First-principles data

| Compound | Case | Functional | Remark | C_Q(⁶⁷Zn) [MHz] |
|---|---|---|---|---|
| low-density a-InGaZnO4 (ρ = 5.53 g/cm³) | Zn atom (bonded to 4 O at 1.88 to 2.02 Å), quenched sample no. 6, free of defects | HSE06 on r2SCAN geometries | such values missed their lab check; a learned potential made the glass | 25.6 |